Simulation summary

scalar-relativistic MP2 predicts that an isolated neutral Al–Au atom pair (lowest electronic state found, spin-unrestricted) (remark: unlike r2SCAN's) has a N↑ − N↓ at 0.6 Å separation of 0.00, a N↑ − N↓ at 1 Å separation of 4 and a N↑ − N↓ at 1.2 Å separation of 0.00.
scalar-relativistic Hartree-Fock predicts that an isolated neutral Ru–Te atom pair (lowest electronic state found, spin-unrestricted) (remark: unlike r2SCAN's) has a N↑ − N↓ at 0.45 Å separation of 4, a N↑ − N↓ at 0.5 Å separation of 6, a N↑ − N↓ at 1.3 Å separation of 4, a N↑ − N↓ at 1.4 Å separation of 4, a N↑ − N↓ at 1.5 Å separation of 4 and a N↑ − N↓ at 1.6 Å separation of 4.
scalar-relativistic r²SCAN predicts that an isolated neutral N–In atom pair (lowest electronic state found, spin-unrestricted) has a N↑ − N↓ at 1.6 Å separation of 2, a N↑ − N↓ at 1.8 Å separation of 2 and a N↑ − N↓ at 2 Å separation of 2.
scalar-relativistic Hartree-Fock gives an isolated neutral N–Ne atom pair (lowest electronic state found, spin-unrestricted) (remark: unlike r2SCAN's) a N↑ − N↓ at 0.7 Å separation of 3.
scalar-relativistic r²SCAN predicts that an isolated neutral F–Rh atom pair (lowest electronic state found, spin-unrestricted) has a N↑ − N↓ at 0.5 Å separation of 2, a N↑ − N↓ at 0.6 Å separation of 2, a N↑ − N↓ at 0.7 Å separation of 2, a N↑ − N↓ at 0.8 Å separation of 2, a N↑ − N↓ at 0.9 Å separation of 2 and a N↑ − N↓ at 1 Å separation of 2.
scalar-relativistic r²SCAN gives an isolated neutral Ar–Rb atom pair (lowest electronic state found, spin-unrestricted) a N↑ − N↓ at 0.5 Å separation of 1, a N↑ − N↓ at 0.6 Å separation of 1, a N↑ − N↓ at 0.7 Å separation of 1, a N↑ − N↓ at 0.8 Å separation of 1, a N↑ − N↓ at 0.9 Å separation of 1 and a N↑ − N↓ at 1 Å separation of 3.
scalar-relativistic r²SCAN predicts that an isolated neutral Se–La atom pair (lowest electronic state found, spin-unrestricted) (remark: spin-contaminated, so the true ground state's may differ) has a N↑ − N↓ at 1.5 Å separation of 1 and a N↑ − N↓ at 1.6 Å separation of 1.
scalar-relativistic Hartree-Fock predicts that a system of two uncharged Hf atoms in free space (lowest electronic state found, spin-unrestricted) (remark: unlike r2SCAN's) has a N↑ − N↓ at 0.45 Å separation of 2, a N↑ − N↓ at 0.8 Å separation of 0.00, a N↑ − N↓ at 1.4 Å separation of 2, a N↑ − N↓ at 1.5 Å separation of 2 and a N↑ − N↓ at 1.6 Å separation of 2.
scalar-relativistic MP2 gives an isolated neutral K–Mn atom pair (lowest electronic state found, spin-unrestricted) (remark: unlike r2SCAN's) a N↑ − N↓ at 1.2 Å separation of 2, a N↑ − N↓ at 1.3 Å separation of 2, a N↑ − N↓ at 1.4 Å separation of 2, a N↑ − N↓ at 1.6 Å separation of 2, a N↑ − N↓ at 2.4 Å separation of 6 and a N↑ − N↓ at 2.6 Å separation of 6.
scalar-relativistic LDA predicts that an isolated pair of neutral Ne and Hf atoms (lowest electronic state found, spin-unrestricted) (remark: unlike r2SCAN's) has a N↑ − N↓ at 0.7 Å separation of 0.00, a N↑ − N↓ at 0.9 Å separation of 2, a N↑ − N↓ at 1 Å separation of 2, a N↑ − N↓ at 1.1 Å separation of 2, a N↑ − N↓ at 1.2 Å separation of 2 and a N↑ − N↓ at 1.3 Å separation of 2.
scalar-relativistic r²SCAN gives an isolated pair of neutral Sb and Xe atoms (lowest electronic state found, spin-unrestricted) a N↑ − N↓ at 0.8 Å separation of 3, a N↑ − N↓ at 0.9 Å separation of 3, a N↑ − N↓ at 1 Å separation of 1, a N↑ − N↓ at 1.1 Å separation of 1, a N↑ − N↓ at 1.2 Å separation of 1 and a N↑ − N↓ at 1.3 Å separation of 1.
scalar-relativistic CCSD(T) predicts that an isolated neutral Se–Y atom pair (lowest electronic state found, spin-unrestricted) (remark: unlike r2SCAN's) has a N↑ − N↓ at 1.4 Å separation of 1 and a N↑ − N↓ at 1.5 Å separation of 1.